1. gas-phase dissociative ionization e⁻ + GeMe3(NCO) → GeMe2(NCO) + CH3⁺ + 2 e⁻: ωB97M-V//ωB97X-D3(BJ) (remark: not checked against measurements) thermochemical threshold Eth(0 K) 13.16 eV
2. a regular Zn-O bond near the interface of amorphous HfO2 on amorphous InGaZn4O7, 1.9 Å into the amorphous InGaZn4O7 from interface 2, total charge 0, reaction: among the atoms of Zn-O + HF, a step that breaks Zn-O, Zn-F, O-Hf, Hf-O and O-H and forms Zn-F, O-Hf, O-H and Hf-O: HISS (remark: one path at one site in one model; a more direct path may be much lower; may include a change elsewhere in the stack; not checked against measurements) forward barrier height 1.35 eV, reverse reaction barrier 0.94 eV
3. aqueous cleavage of the Si-O bond of Si(CH3)-O at a corner of the cage Si4O6, whose other corners bear H (a cluster model of a low-k organosilicate) by HF with H3O⁺, extra explicit H2O: 3, etchant: 1 mol/L, preassociated, mechanism: associative: ωB97M-V/C-PCM//B3LYP-D4 (remark: this method missed its lab check) largest free energy barrier at 25 °C measured from the reactants or any preceding minimum 92.8 kJ/mol, log10 of the per-bond transition state theory rate in s⁻¹ at 25 °C with 1 M preformed etchant complex -3.5
4. amorphous Al2O3 with 7.2 F per nm², surface Al atom (bonded to F and 4 O, and to F of the adsorbate; 1.6 Å below the adsorbate-free surface's top heavy atom) beside intact adsorbed ClF3, coverage 0.90 per nm²: r2SCAN on r2SCAN+rVV10 geometries (remark: one small patch, and a learned potential made the glass; the surface is metastable, as it has a lower form; partly dissociated, with a bond stretched by over 18%; a bond of the surface opens) atoms-in-molecules (AIM) charge on Al in the ground state 2.53 e, QTAIM charge of Al in the presence of the core hole, including the hole's charge 3.00 e